At the PBEsol level, CuAgAsO$_{4}$ (space group I$\bar{4}$) shows a C44 of 22.62 GPa, a maximum local spin moment of 0.508 Bohr magnetons, a polycrystalline Poisson's ratio ν (Hill average) of 0.321, an aggregate compressional wave velocity V$_{P}$ of 4.290 km/s, a speed of sound (shear waves, polycrystal) of 2.201 km/s and a Debye temperature derived from elastic moduli of 310.3 K.